First-principles data

## amorphous ternary oxide containing indium and gallium in a mole ratio of 1 to 1, O atom (neighbours Ga at 1.82 Å (which has 4 O), Ga at 1.89 Å (4 O), In at 2.18 Å (6 O); 3.84 Å from the defect) at an O vacancy holding one H (charge +1; as H on metal; the missing O was bonded to 1 In and 2 Ga; nearest metals Ga at 1.6 Å, In at 2.2 Å, Ga at 2.8 Å, In at 3.4 Å and Ga at 3.6 Å)
r²SCAN ΔSCF results
remark: not checked against measurements; a learned potential made the glass; includes a lasting rearrangement of the glass; without the cell's charged background, about 0.2 eV higher per unit of positive charge
core-level O 1s binding-energy shift (relative to its element's mean in the defect-free film): -0.15 eV

## (NH2 + H)/GaN(10-10) (one Ga-NH2 bond per top Ga, one N-H bond per top N), O atom (in O2; bonded to O) of reacted O3 (split into H2NO (with NH2 from the slab, with no bond to the surface) and O2 (on Ga)), surface coverage 1.01 nm⁻²
PBEsol ΔSCF on r²SCAN+rVV10 geometries results
remark: not checked against measurements; other products may be lower; less sure, as electrons probably drifted into a level that the hole pulls down
core-level O 1s binding-energy shift (relative to O bonded to 2 O in gaseous O3): -10.85 eV

## amorphous In2O3, O atom (of a hydroxyl; neighbours In at 2.17 Å (which has 4 O), In at 2.19 Å (6 O); H at 0.975 Å; 0.97 Å from the defect) at interstitial H (charge -1; as a hydroxyl; nearest metals In at 2.5 Å, In at 2.6 Å, In at 2.7 Å, In at 2.9 Å and In at 3.0 Å)
r²SCAN ΔSCF results
remark: a learned potential made the glass; it may ionize in a larger cell; metals trap two of the electrons, and in HSE06 such forms are almost never as stable as charge +1; without the cell's charged background, about 0.2 eV higher per unit of positive charge
core-level O 1s binding-energy shift (relative to its element's mean in the defect-free film): 1.40 eV

## a-Al2O3 on a-SiO2, O atom (bonded to 3 Al at 1.76 to 1.92 Å; 2.5 Å from the defect's centre; 3.7 Å into the amorphous Al2O3 from the other interface) at interstitial H (charge -1; 5.4 Å into the amorphous Al2O3 from the interface) in a stack
PBEsol ΔSCF on HSE06 geometries results
remark: atoms' shifts narrowly missed their lab check; one small model of the interface; includes a wider rearrangement of the stack; atoms move off their sites
core-level O 1s binding-energy shift (relative to the mean line inside the amorphous Al2O3 without the defect): -0.79 eV
initial-state part of the O 1s shift (relative to the mean line inside the amorphous Al2O3 without the defect): -0.71 eV
final-state (screening) part of the O 1s shift (relative to the mean line inside the amorphous Al2O3 without the defect): -0.08 eV

## amorphous InGaZnO_x (In/Ga/Zn molar ratio 1/4/1), O atom (neighbours Ga at 1.96 Å (which has 4 O), Ga at 1.96 Å (4 O), In at 2.19 Å (5 O), Zn at 2.21 Å (5 O); 3.25 Å from the defect) at interstitial H (charge -1; as H on metal; nearest metals In at 1.8 Å, In at 3.0 Å, Ga at 3.1 Å, Ga at 3.2 Å and Ga at 3.2 Å)
r²SCAN ΔSCF results
remark: not checked against measurements; a learned potential made the glass; usually not the lowest form at this charge; includes a lasting rearrangement of the glass; without the cell's charged background, about 0.2 eV higher per unit of positive charge
core-level O 1s binding-energy shift (relative to its element's mean in the defect-free film): 0.19 eV

## hexagonal lanthana, Hf_La defect, charge +1, on the O site with 4 La at 2.37 to 2.45 Å, atom: O with 4 La at 2.30 to 2.57 Å and 3 O at 2.85 to 2.87 Å, part of the defect
HSE06 ΔSCF on r²SCAN geometries results
remark: such values missed their lab check
core-level O 1s binding-energy shift (relative to the mean over O's sites in the perfect crystal): -0.02 eV

## amorphous Ga-Zn oxide (Ga:Zn = 5:1), O atom (neighbours Ga at 1.84 Å (which has 4 O), Ga at 1.94 Å (3 O), Ga at 1.98 Å (3 O); 2.49 Å from the defect) at an O vacancy with one H 2.0 Å away (charge -1; as H on metal; the missing O was bonded to 3 Ga; the metals nearest to the vacant site are Ga at 1.2 Å, Ga at 1.5 Å, Ga at 2.9 Å, Ga at 3.3 Å and Ga at 3.5 Å)
LAK ΔSCF on r²SCAN geometries results
remark: not checked against measurements; a learned potential made the glass; metals trap two of the electrons; includes a lasting rearrangement of the glass; without the cell's charged background, about 0.2 eV higher per unit of positive charge
core-level O 1s binding-energy shift (relative to its element's mean in the defect-free film): 0.11 eV

## rhombohedral LAO, Hf_Al-N_O, charge 0, atom: O with 1 Al at 1.84 Å, 1 Hf at 2.04 Å and 4 La at 2.47 to 3.05 Å, 2.0 Å from the defect
PBEsol ΔSCF on r²SCAN geometries results
remark: such values missed their lab check
core-level O 1s binding-energy shift (relative to the perfect crystal): 0.16 eV